Simulation summary

crystal; symmetry; case; method; remark; result
bare Ru(0001); -; C atom (bonded to 3 H and C) of intact adsorbed BuPO3H2, coverage 0.63 per nm²; PBEsol ΔSCF on r²SCAN+rVV10 geometries; its lab check passed, but had no case like this; binding energy of the C 1s photoemission line (zero at the Fermi level, calibrated using one measured line) 284.14 eV
interstitial-type O defect near the boundary of non-crystalline HfO2 on non-crystalline In2O3; -; 0.3 Å from interface 2 in a-HfO2, coordinated by 1 Hf and 2 O in the +2 charge state and by 3 Hf in the -2 charge state; HSE06; "one site in one model; not converged with the cell's size; its depth differs with its charge; this method missed its lab check"; effective Hubbard correlation energy U of the defect at charge 0 1.81 eV
amorphous mixed oxide of indium, gallium and zinc in the atomic proportions 1:1:2; -; O atom (bonded to 1 In and 2 Ga at 1.87 to 2.11 Å), melt-quench model no. 7, without defects; r²SCAN with semicore states; "such values missed their lab check; a learned potential made the glass"; ¹⁷O C_Q 6.39 MHz
polar orthorhombic (Pca21) HfO2 with In on 6.25% of the cation sites and compensating vacancies on 1.56% of the O sites; -; (001) film at 0% biaxial strain, one quasi-random Hf30In2O63 cell, uniform polarization reversal with oxygen crossing the cation planes, through Pbcm; PBEsol; "the same calculation in r2SCAN+rVV10 missed its lab check; real films switch at far lower fields"; "intrinsic coercive field from the maximum slope of the switching path, forward 20.8 MV/cm; intrinsic coercive field for backward switching, from the steepest slope of the energy path 18.5 MV/cm"
interstitial hydrogen near the interface of an Al2O3 layer on As-terminated GaAs(001); -; 8.8 Å into the GaAs from interface 1, the upper As-terminated (001) face of GaAs against Al2O3, bonded to 1 As + 1 Ga at charge +1, bonded to 1 Ga at charge -1; HSE06; one site in one model; "net spin magnetic moment in charge state +1 0.00 Bohr magnetons; distance from the H atom to its nearest bonded neighbor, As, in the +1 charge state 1.526 Å; IAO partial charge on H (charge state +1) -0.05 e"
C2H2/θ-CuAl2(001) (Al termination, N precoverage 5.5 nm⁻²); -; lateral cell area: 1.46 nm²; rev-vdW-DF2; "the surface itself rearranges; the layer rearranges into a higher form than its reference, and a lower one may exist; an adsorbed state may be short-lived"; "minimum bond length from adsorbed-species carbon to surface aluminum 2.00 Å; r_max(C–H), adsorbate-internal bonds 1.11 Å; d(C–C) in the adsorbate 1.39 Å"
amorphous mixed oxide of indium, gallium and zinc in the atomic proportions 3:1:1; -; "In atom (bonded to 6 O; 3.58 Å from the defect) at interstitial H (charge -1; as a hydroxyl; nearest metals Zn at 2.4 Å, In at 2.6 Å, Ga at 2.6 Å, In at 2.7 Å and In at 2.9 Å)"; HSE06 on r²SCAN geometries; "such values missed their lab check, which had only other elements; a learned potential made the glass; metals trap two of the electrons, and in HSE06 such forms are almost never as stable as charge +1; includes a lasting rearrangement of the glass"; C_Q (e²qQ/h) of ¹¹⁵In -209 MHz
gaseous SiH2(nPr); -; name: dihydrido(propyl)silicon; binary-encounter-Bethe (BEB) theory on G0W0 levels//ωB97X-D3(BJ); not checked against measurements; "Maxwell-averaged electron ionisation rate coefficient ⟨σv⟩ at T_e = 2 eV 4.5e-16 m³/s; Maxwell-averaged electron ionisation rate coefficient ⟨σv⟩ at T_e = 3 eV 3.2e-15 m³/s; Maxwell-averaged electron ionisation rate coefficient ⟨σv⟩ at T_e = 5 eV 2e-14 m³/s; Maxwell-averaged electron ionisation rate coefficient ⟨σv⟩ at T_e = 10 eV 9.9e-14 m³/s"
gas-phase dissociative electron attachment e⁻ + VEt3(OH) → VEt3⁻ (rearranged) + OH; -; -; r²SCAN-D4//ωB97X-D3(BJ); not checked against measurements; reaction threshold energy from thermochemistry at 0 K 3.76 eV
breaking of the germanium–silicon bond of GeH3-SiH3, a cluster mimicking SiGe, by the F⁻ anion with the NH4⁺ cation in water; -; extra explicit H2O: 3, etchant: 1 mol/L, preassociated, pathway: direct, no adduct; LC-ωPBE-D3(BJ)/SMD//B3LYP-D4; "this method missed its lab check; the change with temperature is unreliable; rough, as its top isn't a saddle; ωB97M-V's barriers for Ge and SiGe are far above those from measured etch rates"; log10(k_Eyring/s⁻¹) per bond at 80 °C with 1 mol/L pre-associated etchant -15.1
zinc-blende GaP; F-43m; Cu on Ga's site, charge -1, spin 1/2, about C1 symmetry, nucleus: P with 1 Cu at 2.30 Å and 3 Ga at 2.34 to 2.36 Å, 2.3 Å from the atom with the most spin; PBEsol on HSE06 geometries; -; spin density integrated over the atom's Voronoi cell 0.165 electrons
amorphous In-Zn oxide (In:Zn = 1:2); -; "In atom (bonded to 6 O; 3.06 Å from the defect) at interstitial H (charge -1; as a hydroxyl; nearest metals Zn at 2.4 Å, Zn at 2.5 Å, In at 2.9 Å, Zn at 3.0 Å and In at 3.1 Å)"; r2SCAN; "such values missed their lab check, which had only other elements; a learned potential made the glass; it may ionize in a larger cell; metals trap two of the electrons, and in HSE06 such forms are almost never as stable as charge +1; includes a lasting rearrangement of the glass"; "C_Q (e²qQ/h) of ¹¹⁵In 145 MHz; asymmetry parameter η of the electric field gradient tensor 0.55"
the reaction CH2CCHCCH2* → CH2CCHCCH* + H* on Al/Cu-terminated η2-CuAl(001) (axes b < c < a); -; -; RPBE//rev-vdW-DF2; -; forward activation barrier from the adsorbed reactant 1.55 eV
cubic IrAl; #221; Br bound to the Al vacancy; r²SCAN+rVV10 on rescaled r²SCAN geometries; "not checked against measurements; the real crystal is probably full of vacancies, unlike this ideal one; the small cell strains the interstitial, raising its energy"; "log10 of the vacancy-to-host-atom ratio at which half of the bromine is trapped at 100 °C -74.8; log10 of the vacancy-to-host-atom ratio at which half of the bromine is trapped at 400 °C -41.3; log10 of the vacancy-to-host-atom ratio at which half of the bromine is trapped at 800 °C -25.7"
MgZnO2 in space group Pmc2₁ doped to 2.6×10²¹ cm⁻³ with Ce on the Zn sublattice (12.5% of sites); -; non-SOC calculation, ordered alloy host at its undoped r2SCAN lattice constants, periodic neutral impurity array; HSE06 on r²SCAN geometries; not checked against measurements; "doped-to-undoped band velocity ratio at the Fermi surface, corrected for supercell band folding 0.99; unfolded-band spectral weight at k_F 83 %; Ce-derived fraction of the band at the Fermi level E_F 9.1 %; site-projected band weight at the Fermi surface (replaced atom, before doping) 3.9 %"
amorphous oxide of Ga and Zn in the atomic ratio 1:1; -; "H atom (neighbours Ga at 1.62 Å (which has 3 O), Zn at 1.94 Å (3 O); nearest O at 2.85 and 2.87 Å) at an O vacancy holding one H (charge +1; as H on metal; the missing O was bonded to 2 Ga and 1 Zn; nearest metals Ga at 1.8 Å, Zn at 2.1 Å, Ga at 2.8 Å, Zn at 2.9 Å and Ga at 3.2 Å)"; HSE06 on r²SCAN geometries; "such values missed their lab check, which had only other elements; a learned potential made the glass"; "²H quadrupole coupling constant C_Q 0.077 MHz; asymmetry parameter η of the electric field gradient tensor 0.12"
magnesia (MgO); -; scandium atom occupying a magnesium lattice site neighboring a lithium atom occupying a magnesium lattice site, charge state 0; r2SCAN; -; "mean Bader charge on 2 O atoms at 1.5 Å from the defect centre -1.58 e; 2-atom average QTAIM charge for the lower-valued of 2 kinds of O site 2.6 Å from the defect centre -1.66 e; average Bader charge of 2 O atoms 2.6 Å from the defect center (higher-valued of 2 types at that distance) -1.60 e; mean Bader charge on 2 O atoms at 3.3 Å from the defect centre -1.66 e; mean Bader charge on 2 O atoms at 3.4 Å from the defect centre -1.61 e; mean Bader charge on 3 Mg atoms at 3.8 Å from the defect centre 1.67 e"
Mo(CH3NCH2)(N(CH3)2) adsorbed on Mo/Si-terminated tetragonal MoSi2(110); -; -; rev-vdW-DF2; -; "net adsorbate charge (Bader partitioning of the electron density) -0.44 e; ΔΦ_ads at an area of 1.25 nm² per adsorbate -0.89 eV; highest harmonic wavenumber of the adsorbate 3022 1/cm"
in-plane Cl diffusion at the Ir(111)/TiN(111) coincidence interface (N-terminated TiN); -; 16:13 lattice match, 13.9° rotation, strains of 0.8% and 0.8% in TiN; r2SCAN; "this method missed its lab check; an idealized interface"; "Q ∥ [-101] (incl. any defect formation) 2.46 eV; Q ∥ [1-21] (incl. any defect formation) 2.46 eV; activation energy difference relative to bulk diffusion, along the easiest direction -0.73 eV; ΔQ + E_seg for the direction of lowest activation energy, with ΔQ = Q_gb − Q_bulk -4.51 eV"
Nb substituting for one Rh atom at a depth of 4.0 Å in Rh(110); -; -; RPBE on rescaled rev-vdW-DF2 geometries; the same calculation in rev-vdW-DF2 missed its lab check on pure metals; "substitution energy E_sub (Nb on the Rh site, elemental solid reference states) -1.99 eV; E_segr from a like site at 5.2 Å depth to this site (negative if exothermic) -0.11 eV"
monoclinic (P21/c) ZrO2 with Ti on 12.5% of the cation sites; -; clamped to the polar phase's (001) plane at 0% biaxial strain, in its own lowest orientation, one quasi-random Zr28Ti4O64 cell; LDA; not checked against measurements; energy above the polar Pca2_1 film -41.6 meV per formula unit
Pca2₁ Hf0.5Zr0.5O2 with 12.5% Ce on the cation sites; -; film orientation (111), biaxial strain 0%, one Hf14Zr14Ce4O64 SQS, switching path: uniform, via tetragonal; PBEsol; not checked against measurements; "energy barrier for polarization reversal 37.7 meV per formula unit; E_reversed − E_initial (dopants fixed in place) 3.5 meV per formula unit; spontaneous polarisation along c, taken as half the switched charge 48.5 μC/cm²"
W; Im-3m; ordered alloy with Ta on 1 of 16 W sites, neutral W15Ta cell of symmetry Pm-3m; RPBE; -; average lattice parameter a referred to the host unit cell 3.203 Å
acetylacetone (enol) adsorbed on bare TiC(100); -; coverage 0.82 per nm², intact; r²SCAN+rVV10; a bond of the surface opens; "Bader net charge on the adsorbed molecule or its fragments -0.83 e; work function change upon adsorption -0.84 eV"